Crystal  Space group  Case  Theory  Mean outward NN displacement Δr around the defect [Å]  Largest host-atom relaxation distance [Å]
CuPt-ordered Ga2PAs  R3m  neutral As-on-Ga antisite (next to 3 As and 1 P), 28-atom cell  PBE  0.134  0.229
TaNbC2  P-6m2  neutral tantalum monovacancy, 32-atom simulation cell  PBEsol  0.055  0.108
AlSb  F-43m  neutral Al vacancy, 32-atom cell  PBE  -0.336  0.336
rock-salt PbSe  -  neutral selenium-on-lead antisite defect, 32-atom simulation cell  r²SCAN  -0.010  0.010